Q: What does PBEsol ΔSCF on r2SCAN+rVV10 geometries give for a surface In atom (bonded to 5 O; 1.5 Å below the adsorbate-free surface's top heavy atom) beside the adsorbed product of the step O-H* + Ta(NMe2)5 → O-Ta(NMe2)4* + HNMe2 on hydroxylated bixbyite In2O3(111), with 3.4 bridging OH per nm² (coverage 0.56 per nm²) (remark: its lab check passed, but had no case like this; the product may have lower forms)?
A: The In 3d5/2 BE shift from the substrate signal is 0.39 eV.

Q: What does r2SCAN meta-GGA give for an O atom (bonded to 1 In, 1 Ga and 2 Zn; 3.03 Å from the defect) at interstitial H (charge -1; as H on metal; nearest metals Ga at 1.7 Å, Zn at 1.8 Å, Zn at 2.3 Å, Ga at 2.4 Å and Ga at 3.5 Å) in amorphous mixed oxide of indium, gallium and zinc in the atomic proportions 1:1:2 (remark: not checked against measurements; a learned potential made the glass; usually not the lowest form at this charge; without the cell's charged background, about 0.2 eV higher per unit of positive charge; with the core hole its sign may differ)?
A: The ΔEB(O 1s, initial state) with respect to the pristine-film O average is 0.00 eV and the defect-induced initial-state shift in the O 1s binding energy of the same atom is -0.18 eV.

Task: estimate the r2SCAN meta-GGA result for ordered Zr-for-W substitution (1 per 16 W sites) in tungsten (No. 229) (W15Zr (Pm-3m), neutral cell, [100] uniaxial tension with lateral and shear stresses relaxed).
Answer: [010] lateral strain at a longitudinal tensile strain of 1% -0.3 %, [010] lateral strain at a longitudinal tensile strain of 2.5% -0.6 %, [010] lateral strain at a longitudinal tensile strain of 5% -1.3 %, [010] lateral strain at a longitudinal tensile strain of 7.5% -2.0 %, [010] lateral strain at a longitudinal tensile strain of 10% -2.7 % and [010] lateral strain at a longitudinal tensile strain of 12.5% -3.4 %

Task: estimate the PW6B95-D3(BJ)//ωB97X-D3(BJ) result for the gas-phase protolysis Si(OCH3)2(OH)2 + H2O → Si(OCH3)(OH)3 + CH3OH.
Answer: enthalpy of reaction at 298 K 2.5 kJ/mol

Q: What does r2SCAN on r2SCAN+rVV10 geometries give for one Ne atom in amorphous TiSi2O6 (remark: not checked against measurements; a learned potential made the glass; in some cells counted from a lower form of the glass)?
A: The overall diffusion barrier along the optimal minimum-energy path (MEP) through the glass, referenced to the lowest-energy site (5-cell median) is 0.53 eV.

Q: What does PBEsol on HSE06 geometries give for the aluminum-beryllium pair (Al(Si)–Be(Si)) in 4H-silicon carbide (No. 186) (4H polytype, charge 0, spin 1/2, on the hexagonal site of Si and the quasi-cubic site of Si, about Cs symmetry, nucleus: C with 3 Si at 1.86 to 1.87 Å and 1 Be at 2.10 Å, with the most spin, mean of 2 alike) (remark: the ground state is unsure; a mean over unlike nuclei or directions; may be spin-contaminated)?
A: The ¹³C isotropic hyperfine parameter a_iso is 24.0 MHz, the anisotropic ¹³C HFC A_aniso (A∥ = A_iso + 2A_aniso) is 19.2 MHz and the Voronoi spin population of the atom is 0.206 electrons.

Q: What does scalar-relativistic r2SCAN give for a free pair of neutral lutetium and tantalum atoms (lowest electronic state found, interaction energy divided by the bare nuclear Coulomb repulsion) (remark: not checked against measurements)?
A: The Coulomb screening function at an internuclear distance of 0.9 Å is 0.00517 and the Coulomb screening function at an internuclear distance of 1 Å is 0.00339.

Task: estimate the DFT (PBEsol) result for the band of the bend of OH bonded to Si (the highest in wavenumber of 4 such; one mode per cell) at the reacting site after the step O-Ru(C5H5)* + HCOOH → O-Ru(O2CH)* + CpH (earlier: RuCp2 binds at O-H and loses Cp as CpH) on alpha-cristobalite SiO2 (101) surface carrying 4.9 × 10¹⁴ single silanols/cm² (cell covering 1.6 square nanometres) (remark: not checked against measurements; the product may have lower forms).
Answer: IR intensity per cell from the dynamic dipole normal to the surface 11 km/mol

Task: estimate the TASK result for a Si vacancy with added H near the interface of nitrided SiO2 on 4H-SiC(11-20) (depth 2.2 Å in 4H-SiC, interface 1) (remark: one site in one model; a metastable level in HSE06; the passivant doesn't stay bonded at the defect; the defect moves or rebonds away from this site; includes a wider rearrangement of the stack; its depth differs with its charge; the same calculation in HSE06 missed its lab check).
Answer: +2/+1 CTL referenced to the 4H-SiC VBM 0.89 eV

Task: estimate the r2SCAN meta-GGA result for an O atom (bonded to 3 Ga; 3.22 Å from the defect) at an O vacancy holding one H (charge -1; as H on metal; the missing O was bonded to 2 Ga and 1 Zn; nearest metals Ga at 1.4 Å, Ga at 1.8 Å, Zn at 2.8 Å, Ga at 3.2 Å and Ga at 3.3 Å) in amorphous GaZnO_x (Ga/Zn = 5/1) (remark: such values missed their lab check; a learned potential made the glass; metals trap two of the electrons).
Answer: ¹⁷O C_Q -3.41 MHz and η (EFG) 0.81

Q: What does RPBE on rescaled r2SCAN geometries give for C bound to the Ru vacancy in ruthenium dioxide (No. 136) (remark: not checked against measurements; run without spin, though r2SCAN would give the crystal moments)?
A: The log10 of the vacancy-to-host-atom ratio at which half of the carbon is trapped at 100 °C is -50.0, the log10 of the vacancy-to-host-atom ratio at which half of the carbon is trapped at 400 °C is -27.8 and the log10 of the vacancy-to-host-atom ratio at which half of the carbon is trapped at 800 °C is -17.6.

Q: What does HSE06 hybrid DFT give for a substitutional vanadium impurity at the silicon site in beta-silicon nitride (charge -2, spin 3/2, about Cs symmetry, nucleus: Si with 4 N at 1.65 to 1.77 Å, 3.0 Å from the atom with the most spin, mean of 2 alike) (remark: the isotropic part lacks core polarization)?
A: The weakest principal silicon-29 hyperfine coupling is -8.87 MHz, the median-magnitude eigenvalue of A(²⁹Si) is -9.27 MHz and the ²⁹Si A-tensor eigenvalue of greatest magnitude is -11.4 MHz.

Task: estimate the r2SCAN molecular dynamics result for the recoil ejection of CuH from the surface of initially bare Cu(110), then modified (added H: 1.4 per nm²) (kick along the outward normal to the group CuH as a whole with ligands that it shared with its neighbours, which has 7 Cu-Cu and 2 H-Cu bonds to the surface and whose Cu lies 0.51 Å below the highest atom, 0.72 nm² cell at 0 K, one trajectory after a recoil of 4.787 eV).
Answer: normal component of the CuH kinetic energy after 13.99 fs 4.26 eV, normal component of the CuH kinetic energy after 29.39 fs 3.51 eV, normal component of the CuH kinetic energy after 44.79 fs 2.67 eV, normal component of the CuH kinetic energy after 64.16 fs 1.92 eV, normal component of the CuH kinetic energy after 88.36 fs 1.27 eV and normal component of the CuH kinetic energy after 115.86 fs 0.85 eV

Q: What does HSE06 hybrid DFT give for a tellurium-site vacancy in zinc telluride (net spin moment: 0 μB for charge +2, 1 μB for charge +1) (remark: one charge is never the lowest (negative U); one vibration describes it poorly; such barriers missed their lab check, and real ones can be far lower)?
A: The Marcus electron-capture barrier, q = +2 is 0.00 eV, the Eb,p (classical, CC diagram, q = +1 before capture) is 0.10 eV and the non-radiative hole-capture barrier by Marcus theory, starting from charge state +1 is 0.19 eV.

Task: estimate the collision-limit rate theory on ωB97M-V//ωB97X-D3(BJ) result for the homogeneous gas reaction in which ScHCl2 and BH3 swap ligands to yield ScH2Cl and BH2Cl (remark: not checked against measurements; no saddle was found, and the real rate may be far lower; the pair may be trapped as a complex).
Answer: upper bound on log10(k∞/cm³ molecule⁻¹ s⁻¹) at 100 °C -26.1, upper bound on log10(k∞/cm³ molecule⁻¹ s⁻¹) at 200 °C -22.4, upper bound on log10(k∞/cm³ molecule⁻¹ s⁻¹) at 300 °C -19.9 and upper bound on log10(k∞/cm³ molecule⁻¹ s⁻¹) at 400 °C -18.2

Q: What does PBEsol on HSE06 geometries give for the nitrogen-scandium pair (N(O)–Sc(Hf)) in hafnium oxide (No. 29) (charge +3, spin 1/2, on the O site with 3 Hf at a mean 2.10 Å, about C1 symmetry, nucleus: N with 2 O at 1.34 to 1.35 Å, 1 Sc at 2.29 Å and 1 Hf at 2.30 Å, part of the defect and with the most spin) (remark: the electron may be partly the host's own)?
A: The isotropic ¹⁴N hfcc is 17.1 MHz, the ¹⁴N anisotropic hyperfine constant b (A∥ = a + 2b) is 29.6 MHz, the ¹⁴N quadrupole coupling constant e²qQ/h is 4.52 MHz and the Voronoi spin population of the atom is 0.496 electrons.